Computed values

rhombohedral FeIn2AlO6 [R3, no. 146] by r2SCAN+U => number of electrons in occupied 3p states per Al atom 0.6, centre of gravity of the occupied Al 3p states with respect to the top of the valence band -3.68 eV, number of electrons in occupied 2p states per O atom 5.0, centre of gravity of the occupied O 2p states with respect to the top of the valence band -2.38 eV
monoclinic ThC2 by DFT (r2SCAN) => C_abs/V of a small sphere in water (400–700 nm) 47 μm²/μm³, C_abs/V of a small sphere in water (700–1350 nm) 4.6 μm²/μm³
cubic NbV4In [F-43m, no. 216] by DFT (r2SCAN) => V quadrupolar coupling magnitude 3.49 MHz, highest ν_NQR(V) 0.747 MHz, main component V_zz of the EFG tensor at In -0.03 ×10²¹ V/m²
tetragonal Cd2Ge7O16 [P-4b2, no. 117] by DFT (r2SCAN) => Pugh's ratio B/G 3.15, P-wave velocity V_P 5.81 km/s, shear sound velocity 2.75 km/s, Debye velocity 3.09 km/s, θ_D 403 K, lower limit of lattice thermal conductivity 1.2 W m⁻¹ K⁻¹